At the HSE06 hybrid DFT level, ordered Hg₀.₂₅Cd₀.₇₅Te₀.₂₅Se₀.₇₅ (No. 160) shows a calculated minimum vertical band gap of 0.939 eV and a direction-averaged hole mass m_h (harmonic mean) of 0.227 m0.
According to r2SCAN meta-GGA, MnRu (Imma) (on the lattice of VRu) has an average nearest-neighbour interatomic distance of 2.571 Å and an avg. NN distance at the Mn site (8 neighbors) of 2.595 Å.
At the r2SCAN+D3(BJ) level, carbon dioxide (No. 205) (ε_[110] = +1.5%, uniaxial) (remark: doubtful) shows a direction-averaged hole mass m_h (harmonic mean) of 4.260 m0.
According to HSE06+D3, BiInS₃ (No. 160) (with the lattice vectors of BiInSe₃) has an average nearest-neighbour interatomic distance of 2.692 Å and a d_avg (S site to first-shell neighbours) of 2.789 Å.
According to GLLB-SC, Hg₂GeSe₄ (No. 121) has a direction-averaged hole mass m_h (harmonic mean) of 0.255 m0.
According to DFT (PBEsol), CsMg₂Cd₂As₃ (No. 47) (remark: doubtful) has an average high-frequency dielectric constant of 10.74 and a mean long-wavelength refractive index of 3.277.
According to B3PW91, RbCeS2 (R-3m) (+6.75% shear strain between [11-20] and [0001]) has a largest on-site spin moment of 0.982 Bohr magnetons.
At the rMS-RPBEl level, Zr₂IrRu₃ (No. 166) ((0001)-plane biaxial strain: +1.5%, cell clamped out of plane) (remark: doubtful: the average over energy may be far from the value at the Fermi level itself, and can even change the other way) shows a near-Fermi-level density of states (DOS, window half-width ≈ 0.2 eV) of 1.159 states/eV per atom.
At the LDA (VWN) level, potarite (PdHg) (P4/mmm) (+3% shear strain between [100] and [001]) shows a calculated band gap of 0.00 eV.
According to HSEsol, Ruddlesden-Popper Ba₂ZrO₄ (ε_[001] = +3%, uniaxial) has a calculated minimum vertical band gap of 4.857 eV and a median photon energy of the optical transitions of 9.850 eV.
At the r2SCAN meta-GGA level, LiTlTiF₆ (No. 149) ((0001) biaxial strain, ε = -1.5%) shows a strain-induced change in total energy of 1.656 meV atom⁻¹ and a mean in-plane stress σ_∥ (positive = tensile) of -0.940 GPa.
At the HSE06 hybrid DFT level, ordered GeS₀.₁Se₀.₁Te₀.₈ (No. 12) shows a calculated minimum vertical band gap of 0.233 eV.